At the GGA-PBEsol level, Ta3CrMo2Co3Pt3 in #2 shows an avg. distance from Cr to its 12 NNs of 2.684 Å.